Calculated properties

compound; symmetry; theory; normalized volume derivative of the magnetic moment, (V/M)(dM/dV); B [GPa]
tetragonal Ti3FeNi2; P4/mmm; r2SCAN meta-GGA; 5.63; 153
Nb2CoPd; P4/mmm; r2SCAN meta-GGA; 1.46; 191
Mg2CoRuP2; Ibam; r2SCAN meta-GGA; 2.31; 128
orthorhombic PtRhO4; Cmmm; r2SCAN meta-GGA; 2.02; 256
La2MnInSe5; Cmc21; r2SCAN+rVV10; 0.41; 56.4
cubic Ni5AlSe8; F-43m; r2SCAN meta-GGA; 1.94; 82.0
Sc3FeAl3Si2; P-62m; r2SCAN meta-GGA; 2.59; 107
rhombohedral Sc3Co8Zn; R3m; r2SCAN meta-GGA; 0.97; 143
rhombohedral YCo3; R-3m; r2SCAN meta-GGA; 0.91; 121
Ti2FeIr2AuAl2; P-4m2; r2SCAN meta-GGA; 2.36; 195
orthorhombic Ba2ZnSb; Amm2; r2SCAN+rVV10; -0.97; 28.6
perovskite SrOsO3; Pnma; r2SCAN meta-GGA; 0.14; 200
tetragonal Ba5Ge2As; I4/mcm; r2SCAN meta-GGA; -0.14; 27.9
A15 vanadium-gallium; -; r2SCAN meta-GGA; 2.92; 136
monoclinic In(O2)F4; C2/m; r2SCAN+rVV10; 0.49; 72.8
orthorhombic TaFeRuIr; Pmmm; r2SCAN meta-GGA; 1.48; 243
cubic Ce3Ga; Pm-3m; r2SCAN meta-GGA; 1.88; 41.9
tetragonal Mn3Fe; P4/mmm; r2SCAN meta-GGA; 0.68; 89.9
tetragonal ScTi2Fe3; P4/mmm; r2SCAN meta-GGA; 1.76; 86.5
Y5Si4; Pnma; r2SCAN meta-GGA; 0.63; 77.3
monoclinic MoCrC; P21/c; r2SCAN meta-GGA; 3.28; 199
tetragonal NiCoSe2; P-4m2; r2SCAN+rVV10; 0.71; 34.2
tetragonal Ti3TaIn2; P4/mmm; r2SCAN meta-GGA; 8.62; 110
rhombohedral Ta2Cr3Fe; R-3m; r2SCAN meta-GGA; 1.86; 233